tetragonal AgFOSr [P4/nmm] / DFT-PBE (remark: without LO-TO splitting) / ω_max(Γ) 358 cm-1
hexagonal Ba₃P [P6₃/mcm], at 2 gigapascals / DFT-r2SCAN (remark: without LO-TO splitting) / ω_max(Γ) 266 cm-1